Relaxed structures from a DFT study of a free-standing (100) film of 6 cation layers cut from antipolar orthorhombic (Pbca) HfO2; indexed on a 10.0 × 5.2 × 5.0 Å cell, with 2 NH3 taken up on each face per 26 Å² cell

They can include metastable forms, forms that only their symmetry keeps from distorting, and reference structures, such as a clean host or a free molecule. Many lattices were held, and may come from another functional. Learned potentials proposed many of the starting structures, and made any amorphous part.

A film (12 H, 12 Hf, 4 N and 24 O atoms), relaxed in r2SCAN+rVV10:
52
Lattice="5.0416 0 0 0 5.2154 0 0 0 31.8" pbc="T T F"
H 1.635 0.149 7.01
H 4.156 2.469 7.01
N 2.092 0.548 7.82
H 4.692 1.056 7.755
H 2.171 1.563 7.754
N 4.613 2.071 7.82
H 3.016 0.101 7.938
H 0.495 2.518 7.938
O 1.979 3.292 8.821
O 4.5 4.543 8.822
Hf 3.734 2.908 9.797
Hf 1.213 4.927 9.797
O 2.52 1.215 10.643
O 0 1.405 10.643
O 0.001 3.882 11.209
O 2.522 3.953 11.21
Hf 3.801 0.22 12.063
Hf 1.28 2.4 12.063
O 0.648 0.655 13
O 3.169 1.964 13
O 0.661 3.254 13.82
O 3.182 4.581 13.819
Hf 3.809 2.805 14.752
Hf 1.288 5.03 14.752
O 5.031 1.248 15.664
O 2.51 1.371 15.664
O 2.531 3.856 16.136
O 0.01 3.979 16.136
Hf 3.753 0.198 17.048
Hf 1.232 2.422 17.048
O 1.859 0.647 17.981
O 4.38 1.973 17.98
O 1.872 3.263 18.8
O 4.393 4.573 18.8
Hf 3.76 2.828 19.737
Hf 1.24 5.008 19.737
O 2.519 1.275 20.59
O 5.04 1.346 20.59
O 0 3.823 21.156
O 2.52 4.013 21.157
Hf 3.828 0.301 22.003
Hf 1.307 2.32 22.003
O 0.541 0.685 22.978
O 3.061 1.936 22.978
H 4.545 2.71 23.861
H 2.025 5.128 23.862
N 0.428 3.157 23.979
H 2.87 3.665 24.046
H 0.349 4.172 24.044
N 2.949 4.68 23.981
H 0.884 2.759 24.79
H 3.405 5.079 24.79

A film (12 H, 12 Hf, 4 N and 24 O atoms), relaxed in r2SCAN+rVV10:
52
Lattice="5.0416 0 0 0 5.2154 0 0 0 31.7" pbc="T T F"
H 4.082 2.733 6.984
H 1.956 5.204 7.009
H 4.713 1.259 7.409
H 2.113 1.525 7.608
N 4.601 2.226 7.691
N 2.119 0.54 7.845
H 0.495 2.651 7.793
H 3.63 5.111 8.326
O 4.4 4.598 8.749
O 1.938 3.281 8.798
Hf 3.682 2.826 9.74
Hf 1.256 4.99 9.663
O 2.514 1.225 10.603
O 5.031 1.377 10.565
O 5.022 3.862 11.07
O 2.515 3.969 11.132
Hf 3.81 0.196 11.997
Hf 1.259 2.418 11.976
O 0.644 0.656 12.922
O 3.164 1.965 12.921
O 0.644 3.262 13.731
O 3.174 4.58 13.751
Hf 3.797 2.799 14.673
Hf 1.279 5.032 14.676
O 5.022 1.248 15.588
O 2.499 1.369 15.59
O 2.52 3.853 16.06
O 0.002 3.977 16.057
Hf 3.744 0.194 16.971
Hf 1.222 2.421 16.974
O 1.851 0.645 17.906
O 4.371 1.97 17.905
O 1.864 3.261 18.726
O 4.386 4.57 18.724
Hf 3.753 2.826 19.662
Hf 1.232 5.006 19.662
O 2.512 1.273 20.516
O 5.033 1.344 20.515
O 5.034 3.821 21.082
O 2.514 4.011 21.082
Hf 3.821 0.299 21.929
Hf 1.301 2.318 21.928
O 0.534 0.684 22.904
O 3.055 1.934 22.905
H 4.541 2.708 23.789
H 2.02 5.125 23.79
N 0.423 3.156 23.906
N 2.944 4.677 23.906
H 2.865 3.662 23.97
H 0.344 4.171 23.97
H 0.881 2.758 24.715
H 3.402 5.074 24.716
